DFT results

[r2SCAN+rVV10] surface-fluorinated α-Al₂O₃(0001), 10.2 F nm⁻², ligand transfer F* + SiCl4 → Cl* + SiFCl3, which hands Cl to a top Al atom (originally bonded to 2 O and 2 F; already with 1 Cl in place of as many F), 1.37 nm² cell (remark: other bonds change too; the product has a lower form; the starting surface has a lower form): r(Cl–Al) for the newly formed bond, product = 2.08 Å